Calculated properties

CsCl-type CsH(110) slab, 13.1 Å film by r²SCAN -> height difference between the highest and lowest nuclei in the film 10.79 Å, min. internuclear distance 3.192 Å
cubic Cs2SiH6(110) slab [Fm-3m], 5.9 Å film by HSE06 -> height difference between the highest and lowest nuclei in the film 4.960 Å, min. internuclear distance 1.581 Å
rhombohedral Na5HCl4(11-20) slab [R-3m], 3.9 Å film by HSE06 -> height difference between the highest and lowest nuclei in the film 2.212 Å, min. internuclear distance 2.129 Å
monoclinic Ba2PdPH(010) slab [P2_1/m], 4.4 Å film by HSE06 -> height difference between the highest and lowest nuclei in the film 2.913 Å, min. internuclear distance 1.682 Å
laurionite-type SrHOI(110) slab, 9.2 Å film by HSE06 -> height difference between the highest and lowest nuclei in the film 10.23 Å, min. internuclear distance 0.957 Å
monoclinic HgC4N2H4Br2(100) slab [C2/m], 17.9 Å film by r²SCAN -> height difference between the highest and lowest nuclei in the film 16.58 Å, min. internuclear distance 1.083 Å
cubic Cs2KIrH6(110) slab [Fm-3m], 9.3 Å film by HSE06 -> height difference between the highest and lowest nuclei in the film 8.540 Å, min. internuclear distance 1.653 Å
Ni7GaAs2 [I4/mmm], (100) surface, 3.6 Å film by r²SCAN (remark: doubtful: the cells may differ in a second way, such as a distortion that only some of them made, so their differences needn't come from the stated change) -> height difference between the highest and lowest nuclei in the film 3.091 Å
Rb3RhH6 [Fm-3m], (110) surface, 6.1 Å film by HSE06 -> height difference between the highest and lowest nuclei in the film 4.699 Å, min. internuclear distance 1.627 Å
orthorhombic AgHS(110) slab [Ama2], 10.8 Å film by r²SCAN -> height difference between the highest and lowest nuclei in the film 10.67 Å, min. internuclear distance 1.344 Å
TbH2O2Cl [P21/m], (010) surface, 5.4 Å film by PBEsol (remark: not the ground state) -> height difference between the highest and lowest nuclei in the film 6.101 Å, min. internuclear distance 0.970 Å
tetragonal CaMgGa3(100) slab [I-4m2], 6.3 Å film by r²SCAN (remark: doubtful: the cells may differ in a second way, such as a distortion that only some of them made, so their differences needn't come from the stated change) -> height difference between the highest and lowest nuclei in the film 4.650 Å
BaMgAsH [P3m1], (11-20) surface, 6.8 Å film by HSE06 -> height difference between the highest and lowest nuclei in the film 6.493 Å, min. internuclear distance 1.801 Å
monoclinic K2CdSbH(100) slab [P2_1/m], 21.2 Å film by HSE06 -> height difference between the highest and lowest nuclei in the film 19.68 Å, min. internuclear distance 1.907 Å
KHS [R3m], (11-20) surface, 9.8 Å film by HSE06 -> height difference between the highest and lowest nuclei in the film 8.606 Å, min. internuclear distance 1.345 Å
rhombohedral CoAg3Al3(11-20) slab [R3m], 4.3 Å film by r²SCAN -> height difference between the highest and lowest nuclei in the film 2.872 Å, min. internuclear distance 2.162 Å
orthorhombic Ag2H2F5(010) slab [Immm], 9.6 Å film by r²SCAN -> height difference between the highest and lowest nuclei in the film 7.898 Å, min. internuclear distance 0.968 Å
AgAl [P63/m], (0001) surface, 9.4 Å film by r²SCAN -> height difference between the highest and lowest nuclei in the film 7.027 Å